Calculated properties

formula & case & functional & remark & shortest S-Ru distance from the solute [Å] & shortest S-Al distance from the solute [Å] & shortest S-O distance from the solute [Å] & Bader charge of the S solute [e] & Voronoi volume of the S solute [Å³] \\
\hline
S substituting for Ru at the metastable form of the coincidence interface of RuAl(110) with O-terminated α-quartz SiO2(0001) & most stable site, solute coverage 1 atom per 1.26 nm², 10:6 coincidence cell, 0° rotation, SiO2 strained 1.1% and -1% & r²SCAN & an idealized interface, with no sites tried inside the SiO2; the partner has distorted; the clean interface may be only metastable; a lower, rearranged form isn't counted; the host has moments that may be an artifact; the interface was relaxed in a higher electronic state & 2.29 & 2.72 & 2.92 & -0.64 & 17.1 \\